Simulation summary

Q: What does DFT (r2SCAN) give for Y3NiCu3 (C2/m)?
A: The avg. Bader charge (Y) is 1.55 e, the avg. Bader charge (Ni) is -1.05 e and the avg. Bader charge (Cu) is -1.20 e.

Q: What does DFT (r2SCAN) give for Nb2Ta5 (#139)?
A: The avg. Bader charge (Ta) is -0.02 e and the avg. Bader charge (Nb) is 0.06 e.

Task: estimate the DFT (r2SCAN) result for potassium tetrahydridozincate (#62).
Answer: avg. Bader charge (K) 0.82 e, avg. Bader charge (Zn) 0.58 e and avg. Bader charge (H) -0.55 e

Q: What does DFT (r2SCAN) give for Pt2FeZr5 (#55)?
A: The avg. Bader charge (Zr) is 1.39 e, the avg. Bader charge (Fe) is -2.12 e and the avg. Bader charge (Pt) is -2.40 e.

Task: estimate the DFT (r2SCAN) result for PtPd4MgAs (#123).
Answer: avg. Bader charge (Mg) 1.64 e, avg. Bader charge (Pd) -0.24 e, avg. Bader charge (Pt) -0.88 e and avg. Bader charge (As) 0.20 e

Q: What does DFT (r2SCAN) give for Pt2B (#194)?
A: The avg. Bader charge (Pt) is -0.26 e and the avg. Bader charge (B) is 0.52 e.

Q: What does DFT (r2SCAN) give for Ag2AsS2 (Pc)?
A: The avg. Bader charge (Ag) is 0.41 e, the avg. Bader charge (As) is 0.54 e and the avg. Bader charge (S) is -0.68 e.

Q: What does r2SCAN+rVV10 give for MgSr2Cl6 (#14)?
A: The avg. Bader charge (Sr) is 1.65 e, the avg. Bader charge (Mg) is 1.73 e and the avg. Bader charge (Cl) is -0.84 e.

Q: What does r2SCAN+rVV10 give for BiGaIn2 (#123)?
A: The avg. Bader charge (In) is 0.17 e, the avg. Bader charge (Ga) is -0.15 e and the avg. Bader charge (Bi) is -0.18 e.

Task: estimate the DFT (r2SCAN) result for La4Mg7Ge6 (C2/m).
Answer: avg. Bader charge (La) 1.37 e, avg. Bader charge (Mg) 1.47 e and avg. Bader charge (Ge) -2.62 e

Q: What does DFT (r2SCAN) give for TmAuIn (P-62m)?
A: The avg. Bader charge (Tm) is 1.66 e, the avg. Bader charge (Au) is -1.68 e and the avg. Bader charge (In) is 0.01 e.

Task: estimate the r2SCAN+U result for double perovskite MnNiTb2O6.
Answer: avg. Bader charge (Tb) 2.21 e, avg. Bader charge (Ni) 1.33 e, avg. Bader charge (Mn) 1.97 e and avg. Bader charge (O) -1.29 e

Q: What does r2SCAN+U give for Pu3K5O12 (#189)?
A: The avg. Bader charge (K) is 0.87 e, the avg. Bader charge (Pu) is 2.67 e and the avg. Bader charge (O) is -1.03 e.

Task: estimate the DFT (r2SCAN) result for ordered HfPtSn0.5Ge0.5 (#6).
Answer: avg. Bader charge (Hf) 1.84 e, avg. Bader charge (Pt) -1.87 e, avg. Bader charge (Sn) 0.17 e and avg. Bader charge (Ge) -0.11 e

Task: estimate the DFT (r2SCAN) result for Al5Sc (#65).
Answer: avg. Bader charge (Sc) 1.26 e and avg. Bader charge (Al) -0.25 e

Q: What does DFT (r2SCAN) give for PdRhNb6 (#200)?
A: The avg. Bader charge (Nb) is 0.57 e, the avg. Bader charge (Rh) is -1.79 e and the avg. Bader charge (Pd) is -1.62 e.

Task: estimate the DFT (r2SCAN) result for hexagonal holmium sesquioxide.
Answer: avg. Bader charge (Ho) 2.15 e and avg. Bader charge (O) -1.43 e

Q: What does DFT (r2SCAN) give for BiIn4Ag (#12)?
A: The avg. Bader charge (Ag) is -0.38 e, the avg. Bader charge (In) is 0.18 e and the avg. Bader charge (Bi) is -0.34 e.

Task: estimate the DFT (r2SCAN) result for Al3Ni2Eu2 (#12).
Answer: avg. Bader charge (Eu) 1.12 e, avg. Bader charge (Ni) -2.29 e and avg. Bader charge (Al) 0.79 e

Task: estimate the r2SCAN+rVV10 result for C6H4BaN2O5 (#2).
Answer: avg. Bader charge (Ba) 1.70 e, avg. Bader charge (C) 0.46 e, avg. Bader charge (O) -0.87 e, avg. Bader charge (N) -0.22 e and avg. Bader charge (H) 0.09 e

Task: estimate the DFT (r2SCAN) result for AcY2Na3S6 (#12).
Answer: avg. Bader charge (Na) 0.87 e, avg. Bader charge (Y) 2.04 e, avg. Bader charge (Ac) 2.05 e and avg. Bader charge (S) -1.46 e

Task: estimate the DFT (r2SCAN) result for Ni2HfGa (P63/mmc).
Answer: avg. Bader charge (Ni) -0.86 e, avg. Bader charge (Hf) 1.70 e and avg. Bader charge (Ga) 0.01 e

Task: estimate the r2SCAN+rVV10 result for Sn2AgSbSe4 (#10).
Answer: avg. Bader charge (Ag) 0.38 e, avg. Bader charge (Sn) 0.92 e, avg. Bader charge (Sb) 0.90 e and avg. Bader charge (Se) -0.78 e

Q: What does r2SCAN+rVV10 give for C34H30N4S2 (#2)?
A: The avg. Bader charge (C) is 0.11 e, the avg. Bader charge (H) is 0.02 e, the avg. Bader charge (N) is -1.23 e and the avg. Bader charge (S) is 0.38 e.